Simulation summary

DFT (r2SCAN) predicts that the (001) orthorhombic Ca4PtGe3 surface (No. 44) has an E_surf of 0.57 J m⁻².
DFT (r2SCAN) gives the (110) cubic MoNi10B3 surface (No. 225) (no spin) an E_surf of 2.55 J m⁻².
DFT (r2SCAN) predicts that the (112) surface of SmTc2Si2 (I4/mmm) has an E_surf of 1.82 J m⁻².
DFT (r2SCAN) predicts that the (111) cubic La4MgNi surface (No. 216) (another cut, no spin) has an E_surf of 0.92 J m⁻².